crystal, space group, case, functional, remark, surface formation energy [J/m²]
stannite HgCu2SiTe4, "I-42m, no. 121", "(100) slab, 9.1 Å thick", LDA, doubtful: it includes the strain energy of another functional's geometry, 0.91
Al5Co2Rh2Ru, "Cm, no. 8", "(010) slab, 4.1 Å thick", GAM, doubtful: it includes the strain energy of another functional's geometry, 2.66
Al2Pt8Rh, "C2/m, no. 12", "(001) slab, 5.9 Å thick", r²SCAN+SOC, doubtful: it includes the strain energy of another functional's geometry, 1.83
Tl2CaBr4, "C2/m, no. 12", "(100) slab, 12.2 Å thick", LDA, doubtful: it includes the strain energy of another functional's geometry, 0.10